First-principles data

crystal & symmetry & method & result & lab value \\
\hline
cubic Ba$_{2}$HfTiO$_{6}$ & Fm$\bar{3}$m & DFT (r2SCAN) & density 7.29 g/cm³; energy above competing phases 5 meV/atom; cohesive energy 6.74 eV/atom & - \\
trigonal Ir$_{3}$Pd$_{13}$Sb$_{16}$ & P$\bar{3}$m1 & DFT (r2SCAN) & density 9.92 g/cm³; energy above competing phases 45 meV/atom; cohesive energy 4.00 eV/atom; states at Fermi level 0.41 per eV per atom & - \\
hexagonal La$_{2}$OSeF$_{2}$ & P6$_{3}$/m & DFT (r2SCAN) & density 5.96 g/cm³; energy above competing phases -14 meV/atom; cohesive energy 6.28 eV/atom & - \\
trigonal Sr$_{4}$Ta$_{2}$O$_{9}$ & P$\bar{3}$c1 & DFT (r2SCAN) & density 6.21 g/cm³; energy above competing phases 42 meV/atom; cohesive energy 6.48 eV/atom & - \\
rhombohedral Na$_{3}$Dy$_{4}$Cu$_{24}$NiO$_{32}$ & R$\bar{3}$ & r2SCAN+U & density 6.90 g/cm³; energy above competing phases 46 meV/atom; states at Fermi level 0.15 per eV per atom & - \\
tetragonal Cu$_{2}$NiAlS$_{4}$ & I$\bar{4}$ & DFT (r2SCAN) & density 3.98 g/cm³; energy above competing phases 25 meV/atom; cohesive energy 4.14 eV/atom & - \\
CrB-type ZrNi & - & DFT (r2SCAN) & density 7.52 g/cm³; energy above competing phases -68 meV/atom; cohesive energy 5.63 eV/atom; states at Fermi level 0.49 per eV per atom & cohesive energy 5.88 eV per atom (B33 (CrB type)) \\
monoclinic Zr$_{4}$Ta$_{4}$N$_{11}$ & C2/m & DFT (r2SCAN) & density 7.65 g/cm³; energy above competing phases 133 meV/atom; cohesive energy 7.05 eV/atom; states at Fermi level 0.19 per eV per atom & - \\
orthorhombic Cu(N$_{2}$)(AsF$_{6}$) & P2$_{1}$2$_{1}$2$_{1}$ & DFT (r2SCAN) & density 3.12 g/cm³; energy above competing phases 37 meV/atom; cohesive energy 3.81 eV/atom & - \\
orthorhombic Zr$_{7}$N$_{8}$ & Fmm2 & DFT-LDA & density 6.80 g/cm³; energy above competing phases 50 meV/atom; states at Fermi level 0.25 per eV per atom & - \\
cubic LiSc$_{3}$Al$_{2}$ & Fd$\bar{3}$m & DFT (r2SCAN) & density 2.72 g/cm³; energy above competing phases 63 meV/atom; cohesive energy 3.76 eV/atom; states at Fermi level 0.84 per eV per atom & - \\
monoclinic Ir$_{5}$Ge & C2/m & DFT (r2SCAN) & density 20.09 g/cm³; energy above competing phases 194 meV/atom; cohesive energy 6.50 eV/atom; states at Fermi level 0.76 per eV per atom & - \\
NbPd2Pt & Pmn21 & DFT (r2SCAN) & density 13.51 g/cm³; energy above competing phases -12 meV/atom; cohesive energy 5.65 eV/atom; states at Fermi level 0.43 per eV per atom & - \\
orthorhombic La$_{2}$HfTe$_{4}$Se & Pnma & r2SCAN+rVV10 & density 7.40 g/cm³; energy above competing phases 14 meV/atom; cohesive energy 5.12 eV/atom & - \\
tetragonal Mg$_{15}$BeSi$_{16}$As$_{32}$ & P$\bar{4}$ & r2SCANh & density 3.64 g/cm³; energy above competing phases 10 meV/atom & - \\
tetragonal Ba$_{3}$Hf$_{2}$O$_{7}$ & I4/mmm & DFT (r2SCAN) & density 7.70 g/cm³; energy above competing phases -1 meV/atom; cohesive energy 6.75 eV/atom & - \\